Calculated properties

Task: estimate the PBEsol result for Ba2MgS2I2 (I4/mmm).
Answer: bulk modulus K 36 GPa

Q: What does MACE-MPA-0 (machine-learned potential) give for tetragonal Mo4V5 (I4/mmm)?
A: The bulk modulus K is 246 GPa.